Simulation summary

Crystal; Symmetry; Functional; Shear modulus [GPa]; Young's modulus [GPa]; Poisson ratio; Density [g/cm³]; Hydrostatic bulk modulus [GPa]; Universal anisotropy index; experiment
Ni₂Pt₄Cu₃ intermetallic; C2/m; r2SCAN; 72.9; 196; 0.35; 15.3; 211; 1.0; -
Nb2V3Ru; R-3m; r2SCAN; 80.4; 215; 0.34; 8.02; 220; 0.07; -
Ti3ZnO; Cmcm; r2SCAN; 97.7; 243; 0.25; 5.58; 159; 0.22; -
VNi₅ intermetallic; Cmmm; r2SCAN; 94.7; 250; 0.32; 8.90; 231; 1.5; -
VW₈Mo₄ intermetallic; R3̄m; r2SCAN; 142; 368; 0.29; 15.6; 296; 0.10; -
BaCuAsF; P4/nmm; r2SCAN; 31.2; 80.1; 0.28; 5.99; 61.5; 0.64; -
V2O5; Pnma; r²SCAN+rVV10; 36.1; 88.3; 0.22; 3.49; 42.5; 1.3; "V2O5 (Pmmn): bulk modulus = 50 GPa; V2O5 (rhombic, Pmmn): density = 3.357 g/cm³ (291 K)"
Pt₂ZnGa₃ intermetallic; Pmc2₁; r2SCAN; 49.3; 132; 0.34; 11.9; 131; 1.6; -
ordered Sn₀.₅Si₀.₅Se₂; P4̄2c; r²SCAN+rVV10; 13.5; 35.2; 0.30; 4.62; 28.7; 4.0; -
AlB2-type BaGa₂; -; r2SCAN; 28.5; 69.5; 0.22; 5.31; 40.7; 0.07; -
MgCu₄Al₈ intermetallic; I4/mmm; r2SCAN; 57.7; 147; 0.27; 4.28; 107; 0.08; -
AgFe₂Mo₃O₁₂ (silver iron molybdenum oxide); P1̄; r²SCAN+U; 25.7; 65.9; 0.28; 4.52; 45.3; 1.8; -